{"compound": "heavily sulfur-doped InAs (F-43m, 1.1×10²¹ dopant atoms/cm³ on 6.25% of the arsenic sites)", "system": "ordered neutral dopants, r2SCAN+rVV10 lattice parameters of the pristine host, spin-orbit coupling neglected", "method": "LAK on r2SCAN geometries", "remark": "not checked against measurements; the sampled k-points may miss some valleys", "Fermi level above the conduction band edge (undoped host with as many electrons in jellium) [eV]": 1.318}
{"compound": "In₂O₃:Ge (Ia-3, [Ge] = 9.5×10²⁰ cm⁻³, 3.12% of In sites)", "system": "neutral dopants periodically arranged on sites of symmetry -3 with 6-fold oxygen coordination, undoped lattice constants from r2SCAN, SOC omitted", "method": "TASK on r2SCAN geometries", "remark": "not checked against measurements; another form is close in energy, and other methods may prefer it", "Fermi level above the conduction band edge (undoped host with as many electrons in jellium) [eV]": 1.119}